formula  space group  case  method  remark  result
WMo2S4Se2  P3m1  -  mBEEF  doubtful: it includes the strain energy of another functional's geometry  heat of formation -0.70 eV per atom
NiIr₃Si₂  I4̄2d  -  GGA-PBEsol  -  N(E) within ~0.4 eV of EF 0.648 states/eV per atom; total energy with respect to the P4̄m2-ordered phase 0.136 meV/atom
C₆N₄  P2₁/c  -  DD-RSH-CAM  -  theoretical direct gap Eg,dir 4.756 eV
Zn₇S₅SeTe  R3m  -  MACE-MPA-0 (machine-learned potential)  -  frequency of the lowest Γ-point optical mode (negative values denote imaginary frequencies) -63.84 cm-1
Ag₂BaGeSi  I4mm  -  GGA-PBEsol  -  heat of formation -0.35 eV per atom
Pt₃Sc₂Ca  P4/mmm  -  AM05  -  N(E) within ~0.2 eV of EF 0.551 states/eV per atom
MnZrO₄  P2₁/c  at a pressure of 6 GPa  r²SCAN  -  atomic volume 10.7 Å³/atom
Sc₂SrS₃O  Cmc2₁  +1.5% (001) biaxial strain  vdW-DF2  -  strain energy per atom 2.974 meV/atom; avg. in-plane stress (+ = tension) 1.557 GPa
C4H3N3  Pc  +4.5% uniaxial strain along [001]  HSE06+D3  doubtful  reciprocal of the direction-averaged inverse hole effective mass 5.861 m0
CdIn₆Sr₂  P3̄m1  -  DFT-LDA  doubtful: it includes the strain energy of another functional's geometry  heat of formation -0.38 eV per atom
ZnCdMgSe₃  P6₃mc  -  BLYP  -  theoretical direct gap Eg,dir 1.006 eV
orthorhombic SnSrO₃  Pnma  -  r2SCAN+D3(BJ)-ATM  doubtful  reciprocal of the direction-averaged inverse hole effective mass 1.871 m0